Simulation summary

BaSrTi2O6 [Fm-3m] / r²SCAN (remark: doubtful: the cell and its end members may not have kept one structure) / excess enthalpy over a mechanical mixture of R-3c SrTiO3 and R-3c BaTiO3 7.813 meV per atom
Ca2CdSO6 [R-3] / r²SCAN / static dielectric constant ε_0 16.3